- Al2CS (P-4m2): v2-sregTM mean electron mass 0.28 electron masses